- monoclinic HfO₂(1̄11) after fluorination to a coverage of 18.3 F/nm², one impact of a neutral 25 eV F atom, target at 0 K, bombarded at normal incidence, line of incidence 1.14 Å from F (1.0 Å above the surface) and 1.30 Å from Hf (0.5 Å deep), depth zero at the highest host atom, negative on the vacuum side: r2SCAN molecular dynamics (remark: one trajectory, not a mean) Ek(projectile) at t = 0.6 fs 25.03 eV, Ek(projectile) at t = 4.5 fs 25.06 eV, Ek(projectile) at t = 8.5 fs 24.61 eV, Ek(projectile) at t = 12.6 fs 21.17 eV, Ek(projectile) at t = 17 fs 19.35 eV, Ek(projectile) at t = 21.6 fs 16.81 eV
- uncovered W(100) substrate, one impact of a neutral 8 eV He atom, target at 0 K, bombarded at normal incidence, line of incidence 1.86 and 1.99 Å from two W atoms in the top surface plane, depth zero at the highest host atom, negative on the vacuum side: r2SCAN molecular dynamics (remark: one trajectory, not a mean) Ek(projectile) at t = 0.7 fs 7.93 eV, Ek(projectile) at t = 4 fs 7.78 eV, Ek(projectile) at t = 7.4 fs 7.40 eV, Ek(projectile) at t = 10.9 fs 6.61 eV, Ek(projectile) at t = 14.7 fs 5.05 eV, Ek(projectile) at t = 19.3 fs 2.78 eV